{"compound": "polar Pca2₁ Hf0.5Zr0.5O2 containing Y on 12.5% of cation sites together with compensating O-site vacancies on 3.12% of O sites", "system": "lattice-matched to the polar phase's (001) plane under +2% biaxial strain, own minimum-energy orientation, cation disorder from a single Hf14Zr14Y4O62 SQS", "method": "DFT (PBEsol)", "remark": "not checked against measurements", "relative energy with respect to the ferroelectric Pca2_1 film [meV per formula unit]": -15.1}
{"compound": "antipolar ZrO2, orthorhombic, SG 61 (Pbca)", "system": "ε_xx = ε_yy = 0% referred to the polar phase's (101) plane, this phase's own lowest-energy orientation", "method": "r2SCAN meta-GGA", "remark": "not checked against measurements", "relative energy with respect to the ferroelectric Pca2_1 film [meV per formula unit]": -8.9}
{"compound": "tetragonal (P42/nmc) HfO2 with Gd on 6.25% of the cation sites and compensating vacancies on 1.56% of the O sites", "system": "clamped to the polar phase's (111) plane at +1% biaxial strain, in its own lowest orientation, one quasi-random Hf30Gd2O63 cell", "method": "DFT-LDA", "remark": "the same calculation in r2SCAN+rVV10 missed its lab check; the tetragonal cell is distorted, and is tetragonal only on average", "relative energy with respect to the ferroelectric Pca2_1 film [meV per formula unit]": 18.6}
{"compound": "non-polar orthorhombic (Pbcn) HfO2 with Be on 3.12% of the cation sites and compensating vacancies on 1.56% of the O sites", "system": "clamped to the polar phase's (001) plane at -2% biaxial strain, in its own lowest orientation, one quasi-random Hf31BeO63 cell", "method": "DFT (PBEsol)", "remark": "not checked against measurements", "relative energy with respect to the ferroelectric Pca2_1 film [meV per formula unit]": 27.0}
{"compound": "antipolar Pbca phase of HfO2 with Nd substituted on 6.25% of the cation sites and 1.56% of the O sites vacant for charge compensation", "system": "lattice-matched to the polar phase's (001) plane under -2% biaxial strain, own minimum-energy orientation, cation disorder from a single Hf30Nd2O63 SQS", "method": "DFT-LDA", "remark": "not checked against measurements", "relative energy with respect to the ferroelectric Pca2_1 film [meV per formula unit]": -42.0}
{"compound": "tetragonal (P42/nmc) Hf0.5Zr0.5O2 with Ba on 3.12% of the cation sites and compensating vacancies on 1.56% of the O sites", "system": "clamped to the polar phase's (001) plane at -3% biaxial strain, in its own lowest orientation, one quasi-random Zr16Hf15BaO63 cell", "method": "DFT-LDA", "remark": "the same calculation in r2SCAN+rVV10 missed its lab check; the tetragonal cell is distorted, and is tetragonal only on average", "relative energy with respect to the ferroelectric Pca2_1 film [meV per formula unit]": 9.1}
{"compound": "ZrO2 in the tetragonal P42/nmc structure with Mg replacing 6.25% of the cations, charge-balanced by vacancies on 3.12% of the O sites", "system": "lattice-matched to the polar phase's (001) plane under 0% biaxial strain, own minimum-energy orientation, cation disorder from a single Zr30Mg2O62 SQS", "method": "DFT (PBEsol)", "remark": "the same calculation in r2SCAN+rVV10 missed its lab check; the polar phase is strongly distorted", "relative energy with respect to the ferroelectric Pca2_1 film [meV per formula unit]": -7.5}
{"compound": "Hf0.5Zr0.5O2 in the tetragonal P42/nmc structure with Ca replacing 6.25% of the cations, charge-balanced by vacancies on 3.12% of the O sites", "system": "lattice-matched to the polar phase's (111) plane under -2% biaxial strain, own minimum-energy orientation, cation disorder from a single Hf15Zr15Ca2O62 SQS", "method": "DFT (PBEsol)", "remark": "the same calculation in r2SCAN+rVV10 missed its lab check; the tetragonal cell is distorted, and is tetragonal only on average", "relative energy with respect to the ferroelectric Pca2_1 film [meV per formula unit]": -40.7}